Simulation summary

asymmetric 52.2° grain boundary (5 -11 3)/(-5 -9 7) (Σ31) in CsCl-type NiAl by r²SCAN (remark: may depend on the cell's size) -> excess volume per area 0.34 Å, shortest Al-Al distance 2.56 Å, shortest Al-Ni distance 2.30 Å, shortest Ni-Ni distance 2.44 Å
bare α-Al2O3(0001), O atom (in C4H10AlO; bonded to C and Al, and to Al of the surface) of reacted AlMe2(OiPr) (split into C4H10AlO (on Al and O) and CH3 (on Al)), coverage 0.73 per nm² by r2SCAN on r2SCAN+rVV10 geometries (remark: other products may be lower) -> Bader charge of O (ground state) -1.43 e, Bader charge of O (with the core hole, counting its charge) -0.82 e, adsorbate's gain of Bader electrons with the core hole (which overstates the charge transfer) 0.15